First-principles data

According to LDA, tetragonal Bi₂PbMg in P4/mmm (-2.4% biaxial strain parallel to (001)) (remark: doubtful) has an energy relative to the unstrained cell of 6.116 meV/atom.
At the r²SCAN level, cubic Rb₂SbNbO₆ in Fm-3m shows a bulk modulus of 180 GPa.